| compound | system | method | remark | mean formation energy per adsorbate (1.0 per nm², against Ru(s)) [eV] | mean formation energy per adsorbate (15.8 per nm², against Ru(s)) [eV] | mean formation energy per adsorbate (16.8 per nm², against Ru(s)) [eV] |
|---|---|---|---|---|---|---|
| an adlayer of atomic Ru on Al/Ru-terminated RuAl(110) | 1.01 nm² cell | RPBE//rev-vdW-DF2 | not checked against measurements | 1.42 | 0.39 | 0.40 |